{"compound": "Mo₂RhTlO₈", "space_group": "No. 164", "method": "r2SCAN", "magnitude of e²qQ/h at the Mo site [MHz]": 0.490, "highest ν_NQR(Mo) [MHz]": 0.147}